DFT results

| Crystal | Case | Method | Theoretical electronic band gap [eV] |
|---|---|---|---|
| BiSbSe$_{3}$ | ultrathin sheet, +2% biaxial strain in its plane | DFT-HSE06 | 0.98 |